Simulation summary

| Crystal | Space group | Case | Theory | Result |
|---|---|---|---|---|
| Hf3Ta2Si3N | P6_3/mcm, no. 193 | (10-12) surface | r²SCAN | γ_surf 2.45 J/m² |
| HgBe2Te3 | Cc, no. 9 | - | r2SCAN+rVV10 | D_calc 6.44 g/cc; ΔE vs. competing phases 25 meV/atom; cohesive energy 3.01 eV per atom |
| WTeO6 | R-3, no. 148 | - | r2SCAN+U+rVV10 | D_calc 7.14 g/cc; ΔE vs. competing phases 17 meV/atom |
| SrTiO2F | Pnma | - | r²SCAN | D_calc 4.84 g/cc; ΔE vs. competing phases 173 meV/atom; cohesive energy 6.00 eV per atom |
| InGa14Sb3As12 | I-4, no. 82 | carriers: electrons | HSE06 with spin-orbit coupling where it matters, over all directions | electron band mass 0.06 m₀ |
| TaWCN | Pmm2 | rich: C | GGA-PBEsol | surface energy of the easiest face's energetically favored termination at the upper limit of the C chemical potential 3.48 J/m²; electron work function for the energetically most favorable surface orientation and termination in the carbon-rich limit 4.68 eV |
| SrCa2F6 | I4/mmm, no. 139 | - | r²SCAN | D_calc 3.64 g/cc; ΔE vs. competing phases 14 meV/atom; cohesive energy 5.46 eV per atom |
| Y2AlGeSi | Imm2 | - | r²SCAN | average energy of a set of vacancies 1.94 eV |
| Sn12Ge11SeO48 | P2/m | - | B3LYP | E_f -1.54 eV per atom |
| Na3Pt5 | P4/mmm, no. 123 | - | r²SCAN | E_f -0.08 eV per atom |
| CdZn3Te4 | P-43m, no. 215 | (110) surface | r2SCAN+rVV10 | γ_surf 0.41 J/m² |
| LiInO2 | I41/amd | (100) surface | r²SCAN | γ_surf 0.90 J/m² |
| YNi6Si6 | P-4b2, no. 117 | (001) surface | r²SCAN | r²SCAN adsorption energy E_ads of molecularly adsorbed H2 -0.19 eV |
| RbHf6N8 | P2/m, no. 10 | - | r²SCAN | D_calc 9.46 g/cc; ΔE vs. competing phases 37 meV/atom; cohesive energy 6.87 eV per atom; D(EF) 0.17 per eV per atom |
| MnCoPt2 | P2/m, no. 10 | - | r²SCAN | atomic volume 14.1 Å³/atom |
| Ba3PtZrSe2S4 | Cc, no. 9 | potassium on the barium site (KBa) | the study of a defect (r2SCAN, against HSE06's band edges, with one trapped carrier's self-interaction removed) | E_f(defect) at EF = (EV + EC)/2 for the most favorable chemical potentials 0.21 eV |